Simulation summary

Formula & Symmetry & Case & Functional & Remark & Defect formation energy [eV] \\
\hline
RhIn2 & I4/mcm & B(i) (q = 0) center, 24-site supercell, μ_Rh at the Rh-rich limit & GGA-PBEsol & - & 1.93 \\
Ba2Au3Sn4Bi & P-4m2 & Ba(i) (q = 0) center, 30-atom supercell, referenced to the pure elements & HSE & doubtful: it includes the strain energy of another functional's geometry & 0.98 \\